DFT results

With r2SCAN+rVV10, we obtain for TlZnInBr4 (thallium zinc indium bromide) [P21/m] a VB1–VB2 splitting of 0.00 eV.
With r2SCAN+U shifted to the HSE06 gap, we obtain for Rb2KFeF6 (rubidium potassium iron fluoride) [Fm-3m] a direct absorption edge (α = 10 μm⁻¹) of 6.80 eV, an α_direct at λ = 589 nm of 0.00 per μm and a maximum theoretical PV efficiency for a 0.5-micrometer-thick absorber (direct absorption only) of 0.0 %.
With DFT-r2SCAN, we obtain for Al3Au2NiZrSc2 [Amm2] a reflectivity for light of wavelength 450 nm of 52 %, a reflectivity for light of wavelength 550 nm of 50 %, a reflectivity for light of wavelength 633 nm of 54 % and a reflectivity for light of wavelength 650 nm of 54 %.
Calculations on Sn3S2Cl2 [C2/m] with r2SCAN + spin-orbit coupling yield a valence-band spin splitting Δ_v of 0.00 meV, a spin-splitting parameter α of the valence band of 0.00 eV Å, a spin-orbit-induced spin splitting in the conduction band of 0.00 meV and a spin-splitting coefficient α for conduction electrons of 0.00 eV Å.